First-principles data

Compound  Space group  Method  Result
Mg5Cu4  C2/m  r2SCAN  Drude plasma frequency 6.87 eV; r.m.s. Fermi speed 10.6 ×10⁵ m/s; ρ0 × λ 11.6 ×10⁻¹⁶ Ω m²; plasma frequency along the direction where it is lowest 6.50 eV; maximum plasma frequency 7.38 eV; resistivity scaling figure of merit ρλ for the best axis 10.1 ×10⁻¹⁶ Ω m²
RbCd(CO₃)F  P-6m2, No. 187  r2SCAN  4p orbital population per Rb atom (occupied states) 6.0; Rb 4p-band center vs. VBM (occupied states) -8.50 eV; 4d orbital population per Cd atom (occupied states) 10; Cd 4d-band center vs. VBM (occupied states) -6.82 eV; 2p orbital population per C atom (occupied states) 1.4; C 2p-band center vs. VBM (occupied states) -5.59 eV